First-principles data

formula	case	method	remark	result
a-Zr2Al2O7	reaction Al-O + H2 → Al-H + H-O of one molecule with one Al-O bond, for the bond that gave the lowest TS in the search	rev-vdW-DF2 on r2SCAN+rVV10 geometries	barely checked against measurements; a learned potential made the glass; probably about 0.2 eV too low, to judge by coupled cluster on molecules; the search is unsure in glasses with a metal	E_act with respect to the molecule's most favorable state next to the bond 0.29 eV
β-Si3N4(0001) with surface densities of 6.0 NH2/nm² and 6.0 NH/nm²	etch step (*N)2(*NH)Si(NH2) + HBr(g) → (*N)2(*NH)SiBr + NH3(g) (HBr replacing NH2), A = 1.50 nm² per surface cell	ωB97M-V//r2SCAN+rVV10	r2SCAN+rVV10 missed its lab check on barriers; a higher saddle may lie on the way; the saddle covers only a later part of the step	activation energy from the adsorbed state 1.87 eV
hydroxylated α-cristobalite SiO2(101) with 4.9 single silanols per nm²	reaction O-V(NMe2)3* → O-VH(NMe2)2* + MeN=CH2 (β-hydride elimination; following O-H* + V(NMe2)4 → O-V(NMe2)3* + HNMe2; the grafted V is bonded to one O of the surface), lateral cell area of 1.63 nm²	ωB97M-V//r2SCAN+rVV10	not checked against measurements; the reference surface isn't in its lowest form	reaction barrier referenced to the starting point of the path 2.13 eV; barrier for the back reaction of the adsorbed products 0.74 eV; overall energy barrier including desorption (largest rise from any state to a later one) 2.25 eV
Ge(111):H (1 H per top Ge)	etch step (*Ge)GeF3 → *GeF + GeF2(g) (GeF2 leaving), 1.25 nm² slab model	RPBE//r2SCAN+rVV10	r2SCAN+rVV10 missed its lab check on barriers	Ea 1.00 eV; overall energy barrier (largest increase from any state to a subsequent one, including desorption) 1.00 eV
clean Si(111)-(2×2) adatom–rest-atom surface	etch step SF4(g) → F (on 1 Si) + SF3 (on 1 Si) (SF4 breaking its S-F bond), A = 1.54 nm² per surface cell	rev-vdW-DF2//r2SCAN+rVV10	not checked against measurements	activation energy from the adsorbed state 0.10 eV; transition state energy with respect to the separated reactants -0.54 eV; energy barrier for the back reaction 3.13 eV
a-ZrO2	reaction Zr-O + HBr → Zr-Br + H-O of one molecule with one Zr-O bond, for the bond that gave the lowest TS in the search	r2SCAN+rVV10	barely checked against measurements; a learned potential made the glass; probably about 0.2 eV too low, to judge by coupled cluster on molecules; the search is unsure in glasses with a metal; the molecule may have easier ways to react	E_act with respect to the molecule's most favorable state next to the bond 0.05 eV
amorphous SiBCN with 8% H (modelled as Si28B24N54C8H10)	reaction Si-C + CH3OH → Si-OCH3 + H-C of one molecule with one Si-C bond, at one 1.9 Å bond picked as typical, with the attacked Si bonded to 3 N and 1 C, and the leaving C to 2 B and 2 Si at angles of 99°, 107° and 119° to the bond	PBE0-D3(BJ) on r2SCAN+rVV10 geometries	barely checked against measurements; the glass is a bond-switching model; other bonds change too; this glass's gap and easiest reactions may be those of defects; probably about 0.2 eV too low, to judge by coupled cluster on molecules; the highest of 2 saddles; includes the molecule's move from another atom, where it may react more easily	E_act with respect to the molecule's most favorable state next to the bond 7.02 eV
a-Ta2O5 surface, OH coverage 4.7 nm⁻²	reaction O-Ta(NMe2)4* + H2O → O-Ta(NMe2)3(OH)* + HNMe2 (co-reactant's ligand exchange; following O-H* + Ta(NMe2)5 → O-Ta(NMe2)4* + HNMe2; the grafted Ta is bonded to one O and one OH of the surface), lateral cell area of 1.27 nm²	RPBE//r2SCAN+rVV10	r2SCAN+rVV10 missed its lab check on barriers; a barrierless path may exist; one patch of a glass that a learned potential made	activation energy from the adsorbed state 0.00 eV; ETS relative to separated reactants 0.55 eV; barrier for the back reaction of the adsorbed products 0.64 eV